* Bi₂KRbO₄(100) slab (C2), 13.1 Å slab: DFT-PBEsol ionization energy 5.04 eV
* LuLiS₂(001) slab (I4₁/amd), 8.1 Å slab: DFT-PBEsol ionization energy 5.05 eV